Within r²SCAN ΔSCF on r²SCAN+rVV10 geometries, a Cl atom (in AlCl; bonded to Al) of the adsorbed product of the step O-H* + O-AlMeCl* → (O)2AlCl* + CH4 (earlier: AlMe2Cl monomer binds at O-H and loses Me as CH4) on amorphous Ta$_2$O$_5$ bearing 4.7 OH groups per square nanometer (coverage 0.79 per nm²) (remark: not checked against measurements; one small patch, and a learned potential made the glass; the surface is metastable, as it has a lower form; the product may have lower forms) is found to have a Cl 2p3/2 core-level shift vs. gas-phase dimethylaluminum chloride (Cl bonded to Al) of -1.14 eV, an initial-state part of the Cl 2p3/2 shift (relative to Cl bonded to Al in gaseous AlMe2Cl) of -0.15 eV and a final-state (screening) part of the Cl 2p3/2 shift (relative to Cl bonded to Al in gaseous AlMe2Cl) of -0.99 eV.